Simulation summary

With r²SCAN ΔSCF on r²SCAN+rVV10 geometries, we obtain for a C atom (in C2H8NSi; bonded to 2 H, N and C) of the adsorbed product of the step O-SiH2(NEt2)* → O-SiH2(NHEt)* + CH2=CH2 (earlier: SiH2(NEt2)2 binds at O-H and loses NEt2 as HNEt2) on amorphous SiO2 with 4.1 OH per nm² (coverage 0.69 per nm²) (remark: its lab check passed, but had no case like this; one small patch, and a learned potential made the glass; the surface is metastable, as it has a lower form; the product may have lower forms) a C 1s BE (vs. E_vac of the adsorbate-free surface, one-point calibration to experiment) of 291.55 eV.
With DD-PBE0 on HSE06 geometries, we obtain for a nearest-neighbor La_Hf–Sn_Hf pair in baddeleyite-type HfO2 (spin-1/2 center with charge 0 and roughly C1 symmetry) a spin population summed over all Hf atoms of -0.02 electrons, a spin population summed over all La atoms of 0.01 electrons, a spin population summed over all O atoms of 1.01 electrons and a spin population summed over all Sn atoms of -0.01 electrons.